Computed values

hafnium zirconium carbide (Hf2ZrC3) (Immm, #71), (001) face, 4.9 Å film by LDA => near-Fermi-level density of states (DOS, window half-width ≈ 0.2 eV) 0.517 states/eV per atom
zirconium boride (ZrB12) (Fm-3m, #225), (001) face, 3.7 Å film by GGA-PBEsol => near-Fermi-level density of states (DOS, window half-width ≈ 0.2 eV) 0.443 states/eV per atom